DFT results

[transition-state theory on RPBE with r²SCAN+rVV10's prefactor] a single Cu adatom on Cu(100) with Ir in a quarter of its top layer (remark: not checked against measurements; the adatom is partly embedded, or the surface buckles under it; probably depends on the cell's size; the added element's arrangement is assumed; the prefactor is assumed, and may be tenfold off): atomic exchange rate per path, adatom with surface atom, at 25 °C = 3.6e+06 s⁻¹, atomic exchange rate per path, adatom with surface atom, at 100 °C = 5.8e+07 s⁻¹, atomic exchange rate per path, adatom with surface atom, at 250 °C = 1.4e+09 s⁻¹, atomic exchange rate per path, adatom with surface atom, at 400 °C = 8.2e+09 s⁻¹
[transition-state theory on RPBE] W_1 on Al(111) (remark: the same calculation in r2SCAN+rVV10 missed its lab check on barriers; functionals disagree on its spin; the prefactor is assumed, and may be tenfold off): atomic exchange rate per path, adatom with surface atom, at 25 °C = 1.9e+11 s⁻¹
[transition-state theory on r²SCAN+rVV10 with PBEsol's prefactor] Ti/Pt(111) (single adatom, 3% biaxial tensile strain) (remark: not checked against measurements; the slab's magnetism may be an artefact; the prefactor is assumed, and may be tenfold off): atomic exchange rate per path, adatom with surface atom, at 25 °C = 1.4 s⁻¹, atomic exchange rate per path, adatom with surface atom, at 100 °C = 470 s⁻¹, atomic exchange rate per path, adatom with surface atom, at 250 °C = 340000 s⁻¹, atomic exchange rate per path, adatom with surface atom, at 400 °C = 1.3e+07 s⁻¹
[transition-state theory on RPBE with r²SCAN+rVV10's prefactor] isolated Ir adatom on strained Au(111) (in-plane εxx = εyy = −1.5%) (remark: not checked against measurements; functionals disagree on its spin; the prefactor is assumed, and may be tenfold off): atomic exchange rate per path, adatom with surface atom, at 25 °C = 130000 s⁻¹, atomic exchange rate per path, adatom with surface atom, at 100 °C = 3.7e+06 s⁻¹, atomic exchange rate per path, adatom with surface atom, at 250 °C = 1.6e+08 s⁻¹, atomic exchange rate per path, adatom with surface atom, at 400 °C = 1.3e+09 s⁻¹
[transition-state theory on RPBE with PBEsol's prefactor] Zn_1 on Pd(100) (remark: the same calculation in r2SCAN+rVV10 missed its lab check on barriers; the slab's magnetism may be an artefact; the prefactor is assumed, and may be tenfold off): atomic exchange rate per path, adatom with surface atom, at 25 °C = 0.60 s⁻¹, atomic exchange rate per path, adatom with surface atom, at 100 °C = 230 s⁻¹, atomic exchange rate per path, adatom with surface atom, at 250 °C = 200000 s⁻¹, atomic exchange rate per path, adatom with surface atom, at 400 °C = 8.8e+06 s⁻¹